DFT results

| formula | space group | case | experimental value | theory | remark | static k value |
|---|---|---|---|---|---|---|
| tetragonal Rb2GeF2Cl4 | I4/mmm | - | - | DFT-PBEsol | - | 7.3 |
| monoclinic PbZnLiNaSe4 | Pc | - | - | DFT-PBEsol | doubtful | 10.8 |
| orthorhombic ordered Cd0.4Zn0.6S0.6Se0.4 | Imm2 | - | - | DFT-r2SCAN | - | 9.3 |
| tetragonal ordered Mg0.5Zn0.5S0.5Se0.5 | P-4m2 | +2% biaxial strain in the (001) plane | - | DFT-PBEsol | - | 8.5 |
| 2H-SiC | P63mc | +6.75% shear strain between [11-20] and [1-100] | unstrained SiC (4H, P63mc): static permittivity = 9.7 (300 K) | DFT-PBEsol | - | 10.8 |
| orthorhombic TiGeSi2O8 | Immm | -1.6% biaxial strain in the (001) plane | - | DFT-PBEsol | - | 20.9 |
| wurtzite-kesterite SnZnAg2S4 | - | - | - | DFT-r2SCAN | doubtful | 9.3 |
| monoclinic SrNa2Br4 | C2/m | - | - | DFT-r2SCAN | - | 5.8 |
| tetragonal ordered Na0.5Li0.5InSe2 | I-4 | - | - | DFT-r2SCAN | - | 8.0 |
| LiBSe2 | I-42d | at 4.5 GPa | - | DFT-r2SCAN | - | 7.6 |
| cubic ordered MgTe0.25Se0.75 | P-43m | - | - | DFT-PBEsol | - | 7.5 |
| SrPtWO6 | P312 | - | - | DFT-r2SCAN | - | 13.7 |
| tetragonal ordered CsK0.5Rb0.5Te | P-4m2 | - | - | DFT-PBEsol | - | 6.4 |
| rhombohedral Al2CO | R-3m | - | - | DFT-PBEsol | doubtful | 15.1 |
| NaIn2I3 | Immm | -3% biaxial strain in the (010) plane | - | DFT-PBEsol | - | 17.2 |
| monoclinic PdK2O3 | C2/m | - | - | DFT-r2SCAN | doubtful | 17.0 |
| tetragonal CdNa2GeS4 | I-4 | - | - | DFT-PBEsol | - | 8.5 |
| trigonal Al2GaIn3P6 | P3m1 | - | - | DFT-PBEsol | doubtful | 12.3 |
| tetragonal CuNaC2 | P4/mmm | -1% uniaxial strain along [100] | - | DFT-r2SCAN | doubtful | 6.5 |
| monoclinic LuFCl2 | C2/c | at 12 GPa | - | DFT-PBEsol | - | 9.1 |
| rhombohedral AuK4RbAs2 | R-3m | - | - | DFT-r2SCAN | - | 13.0 |
| delafossite AlAgO2 | R-3m | +1.5% shear strain between [0001] and [11-20] | - | DFT-r2SCAN | - | 10.0 |
| trigonal RhLiAgNaH6 | P3m1 | - | - | DFT-r2SCAN | - | 7.5 |
| rhombohedral ZrBaO3 | R-3 | - | ZrBaO3 (Pm-3m): static permittivity = 43 (ceramic, at 1 MHz) | r2SCAN+D3(BJ)-ATM | - | 14.8 |